Simulation summary

Task: estimate the binary-encounter-Bethe (BEB) theory on Hartree-Fock orbitals with an ωB97M-V threshold result for gaseous Se(SiMe3)2 (name: bis(trimethylsilyl)selenium) (remark: not checked against measurements).
Answer: maximum total electron-impact ionization cross section 28.0 Å² and electron energy at the peak of the ionisation cross section 68 eV

Q: What does rev-vdW-DF2 give for the (110) facet of NiSi (nickel monosilicide) (Pnma) (outer planes as cut: Ni2/Si/Si/Ni at depths of 0.0/0.5/0.9/1.4 Å, axes: 5.2 × 3.4 × 5.6 Å) (remark: not checked against measurements)?
A: The work function Φ is 4.73 eV.
In experiments on NiSi (Pnma), the work function is 4.82 eV.

Q: What does RPBE ΔSCF on r2SCAN+rVV10 geometries give for a Cl atom (in Cl4Ta; bonded to Ta) of reacted TaCl5 (split into Cl4Ta (on Ir and O) and Cl (on Ir)) on (2×2)-O_fcc/Ir(111) at θ_O = 0.25 (adsorption density 0.98 nm⁻²) (remark: its lab check passed, but had no case like this; other products may be lower)?
A: The Cl 2p3/2 core-electron binding energy (CEBE) from E_F on a scale anchored to one measured line is 198.02 eV.

Task: estimate the r2SCAN+rVV10 result for the 8-formula-unit perovskite CaTiO3 cell containing 1 Sc and 1 Ta in place of Ti atoms (lowest-energy config. found, stress σ = 0, s.g. P1) (remark: not checked against measurements).
Answer: average Ca bond length 2.456 Å, shortest Ca–ligand distance 2.260 Å, CN_eff(Ca) 7.4, maximum displacement of calcium atoms from their ideal sites 0.33 Å, average Ti bond length 1.955 Å and shortest Ti–ligand distance 1.875 Å

Q: What does HSE06 on r2SCAN+rVV10 geometries give for a free-standing (110) film of 8 cation layers cut from tetragonal (P42/nmc) Hf0.5Zr0.5O2 (indexed on a 3.6 × 3.6 × 5.2 Å cell, Hf and Zr in alternate planes, in-plane lattice relaxed, with areas as cut, bare) (remark: this method missed its lab check; the k-mesh can miss a band edge)?
A: The ionisation potential from the bulk valence band maximum averaged over the two faces is 9.02 eV.

Q: What does RPBE//r2SCAN+rVV10 give for an inhibitor layer of phenol (bound by phenol → C6H5O* + ½ H2) on bare Cu(111) (1.48 nm² cell) (remark: r2SCAN+rVV10 missed its lab check on layers' densities and losses; the full layer is bonded otherwise than a lone molecule)?
A: The differential adsorption reaction energy per molecule, 4 → 4.7 molecules/nm² (negative = exothermic) is -0.06 eV and the differential adsorption reaction energy per molecule, 4.7 → 5.4 molecules/nm² (negative = exothermic) is 3.36 eV.

Task: estimate the HSE06 on r2SCAN+rVV10 geometries result for wurtzite AlN with Gd on 4.17% of the cation sites (stress-free, one quasi-random Al46Gd2N48 cell, lowest unconstrained path found for polarization reversal in 48 formula units) (remark: not checked against measurements).
Answer: energy barrier to polarisation reversal, ΔE_b 79.9 meV per formula unit

Q: What does LAK on r2SCAN geometries give for a Ga atom (neighbours O at 1.79, 1.82, 1.85 and 1.89 Å; nearest metal Ga at 3.08 Å; 3.15 Å from the defect) at interstitial H (charge 0; as H on metal; nearest metals Zn at 1.8 Å, Ga at 2.4 Å, Ga at 2.6 Å, Ga at 3.1 Å and Ga at 3.3 Å) in amorphous In-Ga-Zn-O (In:Ga:Zn = 1:3:2) (remark: a learned potential made the glass; the isotropic part lacks core polarization; this form is never the stable one in HSE06)?
A: The ⁶⁹Ga isotropic hyperfine coupling constant is -31.5 MHz, the principal ⁶⁹Ga hyperfine coupling constant of smallest magnitude is -29.5 MHz, the intermediate-magnitude principal component of the gallium-69 hyperfine interaction is -32.2 MHz and the ⁶⁹Ga HFC tensor principal value of greatest magnitude is -32.8 MHz.

Task: estimate the CCSD(T)//ωB97X-D3(BJ) result for gaseous WCpH (name: (cyclopentadienyl)hydridotungsten) (remark: not checked against measurements).
Answer: ionization energy without geometry relaxation 6.55 eV, adiabatic ionization energy 6.36 eV, vertical EA 0.91 eV, EA_ad 0.97 eV and negative-ion vertical detachment energy 0.94 eV

Q: What does r2SCAN+rVV10 with HSE06 band edges give for an Ir atom occupying a Mo lattice site (Ir_Mo) in 2H-molybdenum disulphide (P63/mmc)?
A: The zero-phonon transition energy for hole capture by the q = -1 defect is 0.86 eV, the E_rel (h⁺ capture at q = -1) is 0.18 eV, the average phonon energy ⟨ħω⟩ for hole trapping at a defect of charge -1 is 20 meV, the classical energy barrier for hole capture by multiphonon emission at charge -1 is 0.61 eV and the spectral width of the emission at room temperature (h⁺ capture, initial q = -1) is 0.24 eV.

Task: estimate the rev-vdW-DF2 result for interstitial Pt inside the layer in free-standing monolayer 1T-PtS2 (remark: the same atoms are lower as another defect; not checked against measurements).
Answer: binding energy of the free neutral atom to the sheet (positive if bound) 3.16 eV

Task: estimate the rev-vdW-DF2//r2SCAN+rVV10 result for the reaction [C5H7O2]* + Mo(MeCp)(CO)2(NO) → [C5H7O2]Mo(MeCp)(CO)(NO)* + CO (Mo(MeCp)(CO)2(NO) = dicarbonyl(methylcyclopentadienyl)(nitrosyl)molybdenum) at a full inhibitor layer of acetylacetone (enol) (bound by Hacac → C5H7O2* + ½ H2; 3.3 per nm²) on bare Mo(110) (1.54 nm² cell) (remark: not checked against measurements).
Answer: energy change of reaction from isolated reactants to adsorbed products 1.76 eV and ΔE_rxn (separated reactants → separated products) 1.77 eV

Q: What does DD-PBE0 give for Cl_i in a-Ga-Zn-O (Ga:Zn = 1:2) (site optimized at q = -1 to chloride, Cl bound to Zn neighbors at 2.34 Å, 2.39 Å and 2.55 Å, ε_F at the CBM, Cl chemical potential from ½Cl2) (remark: a learned potential made the glass; not checked against measurements; one site in one model)?
A: The formation energy in charge state -1 is -1.86 eV.

Task: estimate the r2SCAN+rVV10 result for 5-atom Sn cluster on the Ta(110) surface (unreacted with the surface) (remark: this method missed its lab check).
Answer: energy of the heaped or upright form less the flat-lying form 0.90 eV

Task: estimate the r²SCAN result for an In atom (bonded to 4 O; 3.64 Å from the defect) at interstitial H (charge +1; as a hydroxyl; nearest metals Zn at 2.5 Å, Ga at 2.5 Å, In at 2.6 Å, In at 3.4 Å and In at 3.4 Å) in amorphous form of InGaZnO4 (remark: not checked against measurements; a learned potential made the glass; without the cell's charged background, about 0.2 eV higher per unit of positive charge; with the core hole its sign may differ).
Answer: In 1s BE shift (initial state only) vs. mean In BE of the defect-free film -0.05 eV and In 1s binding energy shift in the initial-state approximation, relative to the same atom without the defect 0.09 eV

Q: What does LDA on r2SCAN+rVV10 geometries give for an MIM capacitor of t-phase (P42/nmc) HfO2 (100) with its Si-terminated CoSi2(001) top and bottom electrodes shorted (8 cation planes thick, clamped to the polar phase's lattice, pseudocubic indices, fourfold axis in the plane along the polar phase's long axis, fluorite-type CoSi2 strained to fit the film, abrupt single-domain model) (remark: not checked against measurements; the electrode is strained by up to 5.6%; the film's middle turned polar)?
A: The OOP electric field magnitude in the film is 0.0 MV/cm.